First-principles data

1. VO$_2$(R), (100) surface, thickness t = 9.1 Å: GGA-PBEsol density of states N(E) averaged over approximately E$_F$ ± 0.2 eV 0.415 states/eV per atom, spin polarisation in the vicinity of the Fermi level 90.53 %, maximum local spin moment 1.315 Bohr magnetons